Within r2SCAN+rVV10, an unsupported (111) nanosheet comprising 6 cationic layers of orthorhombic Pca21-Hf0.5Zr0.5O2 (polar axis c, Hf and Zr in alternate planes, with 1 × (OH⁻ added on the positive face and H⁺ added on the negative face), doped with 1 Sr for Hf and 1 O vacancy per 45 Å² cell, dopants in the outermost cation layer at the polarization's negative face) (remark: not checked against measurements; includes a lasting rearrangement of the host) is found to have a site-averaged strontium effective coordination number of 6.6, a ⟨d_bond⟩ of Sr of 2.504 Å, a mean net atomic charge of Sr from Bader analysis of 1.64 e, a closest Sr-to-O-vacancy distance of 1.92 Å and a mean change of the bond vectors well away from the dopants of 0.00 Å.